{"formula": "zinc-blende SiGe", "sg": "#216", "case": "B_Ge-V_Ge complex, an ordered alloy", "xc": "hybrid DFT (HSE06)", "remark": "B_Ge–v_Ge(-2) can rearrange into a lower defect; B_Ge–v_Ge(-3) can rearrange into a lower defect; at or just beyond a band edge in HSE06", "transition level ε(2-/3-) measured from the VBM [eV]": 1.09, "transition level ε(2-/3-) measured down from the CBM [eV]": 0.01}